Computed values

Formula, Space group, Case, Method, Remark, Result
a-In-Zn-O (cation ratio In:Zn = 5:1), -, "O atom (bonded to 4 In; 3.87 Å from the defect) at interstitial H (charge -1; as a hydroxyl; nearest metals Zn at 2.5 Å, Zn at 2.6 Å, In at 2.7 Å, In at 2.7 Å and In at 2.8 Å)", LAK on r2SCAN geometries, "such values missed their lab check; a learned potential made the glass; it may ionize in a larger cell; metals trap two of the electrons, and in HSE06 such forms are almost never as stable as charge +1", C_Q(¹⁷O) 1.66 MHz
8-formula-unit perovskite SrHfO₃ cell containing 1 La and 1 Na in place of Sr atoms, -, "lowest-energy configuration found, zero stress, space group Pm, pseudocubic axes with a ≤ b ≤ c", PBEsol on r2SCAN+rVV10 geometries, not checked against measurements, site-averaged aa component of the Na Born effective charge tensor 1.18 e; bb component of the Born effective charge tensor averaged over Na sites 1.15 e; mean Z*_cc(Na) 1.24 e; site-averaged aa component of the Hf Born effective charge tensor 5.68 e; bb component of the Born effective charge tensor averaged over Hf sites 5.65 e; mean Z*_cc(Hf) 5.69 e
amorphous In-Ga-Zn oxide (In:Ga:Zn = 2:3:1), -, "O atom (bonded to 1 In and 2 Ga; to 1 In and 3 Ga without the defect; 3.11 Å from the defect) at an O vacancy (charge 0; the missing O was bonded to 1 In, 1 Ga and 1 Zn; nearest metals In at 1.8 Å, Ga at 2.0 Å, Zn at 2.2 Å, In at 3.3 Å and In at 3.5 Å)", HSE06 on r2SCAN geometries, such values missed their lab check; a learned potential made the glass; includes a lasting rearrangement of the glass, C_Q(¹⁷O) 5.76 MHz
AlN, -, "complex formed by a H interstitial defect and a B atom occupying an Al lattice site (Hᵢ–B_Al), total magnetization (μB): 1 for q = 0, 0 for q = -1, metastable minimum for q = -1", HISS, one charge is never the lowest (negative U); this method missed its lab check, (0/-) defect level above the top of the valence band 5.47 eV; (0/-) defect level below the bottom of the conduction band 1.14 eV
one sulfur atom introduced into the amorphous MoN structure, -, "single cell, transition state limiting the easiest percolating path, nearest neighbors N 1.91 Å and Mo 2.31, 2.33, 2.33, 2.61, 2.90 Å, ZPE not included", r2SCAN, not checked against measurements; for H in metallic glasses such barriers are mostly above the measured ones; a learned potential made the glass, per-atom activation energy of the permeation coefficient with spin-triplet S₂ gas as the reference 2.47 eV
"oxygen-deficient ferroelectric o-phase ZrO₂ (Pca2_1), uncompensated, O-site vacancy fraction 3.12%", -, "(111) film at 0% biaxial strain, Zr32O62 cell, lowest unconstrained path found for polarization reversal in 32 formula units", r2SCAN, not checked against measurements; a path that begins at a vacancy wasn't tried, "transition-state energy for polarization switching, relative to the initial polar state 41.4 meV per formula unit"
alpha-Al2O3, R-3c, "Ca on Al's site next to interstitial H, charge -1, spin 1/2, about C1 symmetry, nucleus: Ca with 6 O at 2.07 to 2.29 Å, part of the defect, 2.71 Å from the atom with the most spin", PBEsol on HSE06 geometries, this charge is never the stable one; the isotropic part lacks core polarization, A_iso(⁴³Ca) 1.12 MHz; anisotropic ⁴³Ca hyperfine constant b (A∥ = a + 2b) -0.13 MHz
4-atom Co cluster supported on α-cristobalite SiO₂(101) with a single-silanol density of 4.9 nm⁻², -, -, r2SCAN+rVV10, "this method missed its lab check; reactions weren't searched for, so a lower one may exist", ΔE (surface-bond-breaking vs lowest-energy intact configuration) -1.80 eV
wurtzite GaN, P63mc, "In on Ga's site next to interstitial F, charge 0, spin 1/2, about C1 symmetry, nucleus: Ga with 4 N at 1.93 to 1.95 Å, 4.54 Å from the atom with the most spin", HSE06, this charge is never the stable one; the isotropic part lacks core polarization, ⁶⁹Ga isotropic hyperfine coupling 16.4 MHz; Ga-69 dipolar hyperfine constant A_dip (A∥ = A_iso + 2A_dip) 3.12 MHz
isolated Ni adatom on graphene under 3% biaxial tensile strain, -, -, transition-state theory on r2SCAN+rVV10, this method missed its lab check on barriers, jump rate per path along the easiest diffusion direction at 25 °C 9.1e+06 s⁻¹; jump rate per path along the easiest diffusion direction at 100 °C 1.2e+08 s⁻¹; jump rate per path along the easiest diffusion direction at 250 °C 2.5e+09 s⁻¹; jump rate per path along the easiest diffusion direction at 400 °C 1.3e+10 s⁻¹
a Ga vacancy near the interface of Al2O3 on As-terminated In0.5Ga0.5As(001), -, "5.4 Å into the In0.5Ga0.5As from interface 1, the upper As-terminated (001) face of In0.5Ga0.5As against Al2O3, at a site bonded to 4 As", HSE06, one site in one model; a metastable level; the defect moves or rebonds away from this site; this method missed its lab check, "Fermi level position above the In₀.₅Ga₀.₅As VBM where the stable charge state changes between +3 and +2 0.12 eV; distance below the In₀.₅Ga₀.₅As CBM of the Fermi level at which charge states +3 and +2 have equal formation energy 0.40 eV; +3/+2 CTL referenced to the VBM of amorphous Al₂O₃ 4.19 eV; trap depth below the conduction band of amorphous Al₂O₃, +3/+2 transition 1.25 eV"
gaseous WH2F4, -, name: tetrafluorodihydridotungsten, binary-encounter-Bethe (BEB) theory on G0W0 levels//ωB97X-D3(BJ), not checked against measurements, total ionisation cross section σ_ion for 12 eV electrons 0.00122 Å²; total ionisation cross section σ_ion for 15 eV electrons 0.196 Å²; total ionisation cross section σ_ion for 20 eV electrons 1.73 Å²; total ionisation cross section σ_ion for 30 eV electrons 4.82 Å²; total ionisation cross section σ_ion for 50 eV electrons 7.91 Å²; total ionisation cross section σ_ion for 70 eV electrons 9.18 Å²
wurtzite-type ZnO containing Sc at 12.5% of cation sites and charge-balancing cation vacancies at 6.25% of cation sites, -, "zero stress, one Zn₃₉Sc₆O₄₈ special quasirandom structure (SQS), single-domain", r2SCAN+rVV10, -, clamped-ion piezoelectric coefficient e33 -0.53 C/m²; internal-strain contribution to the piezoelectric constant e33 2.21 C/m²; clamped-ion elastic constant C33 283 GPa
RhSi, Pnma, "vacancy-assisted In migration, Si sublattice, paired with V_Si, lattice parameters b < a < c", RPBE on r2SCAN geometries, the same calculation in r2SCAN missed its lab check, activation energy of diffusion at a fixed vacancy concentration 0.87 eV
SrO, Fm3̄m, "brittle cleavage parallel to the (210) crystallographic plane, both surfaces Sr–O terminated, initial interplanar distance 1.15 Å at the cleavage plane", r2SCAN, not checked against measurements; may depend on the slab's thickness, relaxed work of separation W_sep in the 1×1 surface cell (both surfaces combined) 1.964 J/m2
the reaction HfHCp(NH)* → HfH(NH)* + (Cp)* on Hf/N-terminated HfN(100), -, -, optB88-vdW//rev-vdW-DF2, the same calculation in rev-vdW-DF2 missed its lab check; the saddle has no imaginary mode on a rigid slab; a much lower path may exist; DFT didn't follow the whole path, energy barrier for the surface reaction from the adsorbed initial state 1.54 eV
zinc blende Zn0.67Mg0.33O with Zr on 2.08% of the cation sites and compensating vacancies on 2.08% of the cation sites, -, "stress-free, one quasi-random Zn30Mg16ZrO48 cell", HSE06 on r2SCAN+rVV10 geometries, not checked against measurements, "VBM relative to wurtzite, aligned at the anions 0.16 eV; LUMO level relative to the wurtzite phase's LUMO, aligned at the anions -0.16 eV"
the gas-phase silylation RhCl(PF3)2 + SiHCl3 → Rh(SiCl3)(PF3)2 + HCl, -, -, PW6B95-D3(BJ)//ωB97X-D3(BJ), not checked against measurements; an atom bridges the metal and another atom in the product, Δ_rH(298 K) -1.0 kJ/mol
"breaking of the Ga-P bond in a cluster model of GaP, Ga(OH)₂(H₂O)-PH₂, on reaction with H₃PO₄ in the aqueous phase", -, "1 extra explicit water, etchant concentration 1 mol dm⁻³, route on which the metal binds the new group first", LC-ωPBE-D3(BJ)/SMD//B3LYP-D4, "this method missed its lab check; in ωB97M-V/SMD it lies below a neighboring minimum, so is no barrier from that side; includes the metal's uptake of water; the metal may hold too few waters", free energy of the third transition state (Ga-P bond breaking) with respect to the isolated reactants at 25 °C -31.7 kJ/mol
Al₂Cu, I4/mcm, "random substitution of aluminum by tantalum, 2.9 defects per 100 lattice sites, i.e. 4% of the Al sublattice", PBEsol, -, D_calc 5.00 g/cc; relative volume difference from the pristine crystal with the same number of sites (uncertain by 0.5 percentage points or more) -0.1 %
the gas-phase reaction Ru(Me-amd)2(CO)2 → Ru(Me-amd)2(CO) + CO, -, "Me-amd: N,N'-dimethylacetamidinato", a collision-limit estimate on r2SCAN-D4//PBE0-D3(BJ), not checked against measurements, "maximum possible log10 k∞ at 300 °C, k∞ in s⁻¹ -0.2; maximum possible log10 k∞ at 400 °C, k∞ in s⁻¹ 2.6"
the aqueous oxidation of the Si-H bond of Si(SiH3)(OH)2-H (a cluster model of silicon) by H2SO5, -, "3 further explicit waters, etchant at 1 mol/L, its parts already together, an alternative to the lowest path found, one-step oxidation", PBE0-D3(BJ)/SMD//B3LYP-D4, this method missed its lab check, Gibbs free energy barrier at 25 °C (largest rise from the reactants or any preceding minimum) 94.3 kJ/mol
a-In–Ga–Zn–O with cation ratio In:Ga:Zn = 1:3:2, -, "O atom (neighbours Zn at 1.93 Å (which has 5 O), Ga at 1.94 Å (3 O), Zn at 2.10 Å (4 O), Zn at 2.10 Å (4 O); 3.27 Å from the defect) at an O vacancy (charge 0; the missing O was bonded to 2 Ga and 2 Zn; nearest metals Zn at 1.5 Å, Ga at 1.5 Å, Zn at 2.3 Å, Ga at 2.3 Å and Ga at 3.5 Å)", HSE06 on r2SCAN geometries, such values missed their lab check; a learned potential made the glass, C_Q(¹⁷O) 2.95 MHz; asymmetry parameter η of the electric field gradient tensor 0.55
HfZrO4, Pc, "N on O's site next to Y on Hf's site, polar orthorhombic phase, Hf and Zr in alternate (001) planes, charge +2, on the O site with 2 Zr at 2.04 to 2.16 Å and 1 Hf at 2.13 Å, atom: Zr with 6 O at 2.09 to 2.24 Å and 1 N at 2.28 Å, 2.2 Å from the defect", PBEsol ΔSCF on r2SCAN geometries, "such values missed their lab check, which had only other elements", ΔBE(Zr 3d) vs. defect-free bulk 0.16 eV
Ir(C₂H₄)₂(acetylacetonate) adsorbed on the Ir(111) surface pre-covered by 11.2 Al atoms per nm², -, "1.61 nm² cell, acac: acetylacetonate", optB88-vdW//rev-vdW-DF2, the same calculation in rev-vdW-DF2 missed its lab check on clean surfaces; the surface itself rearranges; an adsorbed state may be short-lived; the search may have missed a lower arrangement of the layer, ΔE_ads (negative for stable adsorption) -3.87 eV
cristobalite-like GeSe₂, I4̄2d, Ta interstitial defect (Taᵢ), DD-RSH-CAM, a lower state may be missing; a charge may not be stable; a further charge may be stable; this method missed its lab check, lowest stable charge state q -5 e
"elementary step H₂O* ⟶ OH* + H* on a Ru(0001) surface precovered with 2,4-dimethylpentadienyl (C7H11) at 1.3 nm⁻²", -, "1.59 nm² cell, dmpd: 2,4-dimethylpentadienyl", rev-vdW-DF2, not checked against measurements, reaction energy with each species adsorbed separately -0.44 eV
gas-phase formation of SiHClI₂ and SiH(CH₃)₃ from SiH₂I₂ and SiCl(CH₃)₃ via ligand exchange, -, -, PW6B95-D3(BJ)//ωB97X-D3(BJ), not checked against measurements, Δ_rH(298 K) 24.8 kJ/mol
"aqueous cleavage of the Si-O bond of SiF-O at a corner of the prism Si6O9, on the edge between its two triangles, whose other corners bear H (a cluster model of SiO2) by HF with H3O⁺", -, "extra explicit H2O: 3, etchant: 1 mol/L, preassociated, mechanism: associative", ωB97M-V/SMD//B3LYP-D4, this method missed its lab check, "Gibbs free energy of association of the separated reactants into the reactant complex at 25 °C 39.8 kJ/mol; Gibbs free energy of the first transition state (Si-F bond formation and H transfer) relative to the separated reactants at 25 °C 58.1 kJ/mol; Gibbs energy of the addition intermediate at 25 °C measured from the isolated reactants 49.2 kJ/mol; ΔG‡ of the second TS (Si–O scission with H transfer, 25 °C) measured from the separated reactants 63.3 kJ/mol; G(product complex) − G(separated reactants) at 25 °C 19.8 kJ/mol"
a-In-Ga-O (cation ratio In:Ga = 1:5), -, "O atom (bonded to 2 In and 1 Ga; 2.54 Å from the defect) at an O vacancy (charge +2; the missing O was bonded to 1 In and 2 Ga; nearest metals Ga at 1.7 Å, Ga at 2.3 Å, In at 2.5 Å, Ga at 3.0 Å and Ga at 3.2 Å)", r2SCAN, such values missed their lab check; a learned potential made the glass, C_Q(¹⁷O) 4.51 MHz; asymmetry parameter η of the electric field gradient tensor 0.67
AlTiN₂, I4₁/amd, "bound I–vacancy pair, with the vacancy on the Ti site,, I next to 6 N and 3 Ti, one Al atom moved from its own site to a site of Ti, including the vacancy's formation, I taken from HI with release of H2, removed Ti referred to the pure element", RPBE on rescaled r2SCAN geometries, not checked against measurements, solution energy without ZPE correction 11.87 eV; impurity solution energy after r2SCAN zero-point correction 11.90 eV
amorphous Ta₂O₅ network, -, "one triplet O2 molecule, guest stationary in the most stable position of one cell, its centre 2.25 Å from the nearest atom of the empty glass, nearest guest–host pair O–O at 2.41 Å", r2SCAN+rVV10, a learned potential made the glass; the search can miss sites where the gas takes an electron or reacts, net charge of the molecule from Bader analysis -0.04 e; fraction of the gas-phase spin moment remaining localized on the molecule 0.97; molecular bond distance d_mol 1.220 Å; max. atomic displ. (host atoms) 0.24 Å; host strain energy 0.19 eV